Computed values

| crystal | case | theory | remark | IAO partial charge on Hf in the ground state [e] |
|---|---|---|---|---|
| o-Hf0.5Zr0.5O2(100)/a-SiO2 heterostructure | Hf atom (bonded to 7 O at 2.03 to 2.49 Å and 1 Cl at 2.52 Å; bonded to the added Cl; 0.7 Å into the orthorhombic Hf0.5Zr0.5O2 from the interface) at an O vacancy with added Cl (charge 0; spin moment 1 μB; 0.6 Å into the orthorhombic Hf0.5Zr0.5O2 from the interface) in a stack | HSE06 | one small model of the interface; the alloy is an ordered stand-in | 1.57 |
| Hf0.5Zr0.5O2/SiO2/Si(001) | Hf atom (bonded to 1 H at 1.82 Å and 5 O at 1.95 to 2.69 Å; bonded to the added H; 2.6 Å into the amorphous Hf0.5Zr0.5O2 from the SiO2/Hf0.5Zr0.5O2 interface nearest the channel's lower face) at interstitial H (charge -1; 1.6 Å into the amorphous Hf0.5Zr0.5O2 from the SiO2/Hf0.5Zr0.5O2 interface nearest the channel's lower face) in a stack | HSE06 | one small model of the interface; includes a wider rearrangement of the stack | 1.42 |